Simulation summary

r2SCAN meta-GGA gives orthorhombic NdOsO4 [Pna21] an abs(ms) on Os (SOC, no 4f moments) of 1.09 Bohr magnetons. r2SCAN meta-GGA predicts that Ti5Mn4Au [P4/mmm] has a total spin magnetic moment with spin-orbit coupling of 2.17 μB per formula unit. r2SCAN meta-GGA predicts that tetragonal Sc5RuIn4 [P4/mmm] (remark: metallic, and in good metals electrons carry most of the heat) has a B/G of 2.52, a longitudinal sound velocity vL of 4.45 km/s, a shear sound velocity of 2.27 km/s, a mean sound speed of 2.54 km/s, a Debye temp. of 273 K and a minimum lattice thermal conductivity of 0.65 W m-1 K-1. r2SCAN meta-GGA predicts that tetragonal HfPdCuSi2 [I-4m2] has a NN Si–Si separation of 2.27 Å, a minimum Cu–Si interatomic distance of 2.39 Å, a minimum Pd–Si interatomic distance of 2.39 Å and a minimum Hf–Si interatomic distance of 2.90 Å. r2SCAN meta-GGA predicts that triclinic Cu2PdO4 [P-1] has a B0 of 161 GPa. r2SCAN meta-GGA predicts that tetragonal NbNiAuAl [P4mm] has a principal EFG component Vzz at the Nb site of 1.67 ×10²¹ V/m², an asymmetry parameter η of the Nb EFG tensor of 0.00, an unsigned quadrupole coupling constant (QCC) of Nb of 12.9 MHz, a highest zero-field quadrupole resonance frequency of the Nb nuclei of 2.16 MHz, a principal EFG component Vzz at the Ni site of 0.78 ×10²¹ V/m² and an asymmetry parameter η of the Ni EFG tensor of 0.00. r2SCAN meta-GGA predicts that tetragonal La3BiCu2O8 [P4mm] has a magnetization M of 0.00 μ_B/atom. HSE06 hybrid DFT predicts that monoclinic K3CePu2Se6 [C2/m] has a computed bandgap of 2.01 eV.